PBEsol on HSE06 geometries gives the N-Mg pair (N$_{\mathrm{O}}$–Mg$_{\mathrm{Zr}}$) in monoclinic ZrO$_{2}$ (charge +2, spin 1/2, on the O site with 3 Zr at a mean 2.09 Å, about C1 symmetry, nucleus: Zr with 7 O at 2.04 to 2.47 Å, 3.54 Å from the atom with the most spin) (remark: the isotropic part is numerically unsure by about 3 MHz; the isotropic part lacks core polarization) an isotropic ⁹¹Zr hyperfine coupling a of -4.88 MHz.